MS2 predicts that chalcopyrite cadmium silicon diphosphide has a V/N of 21.0 A^3/atom.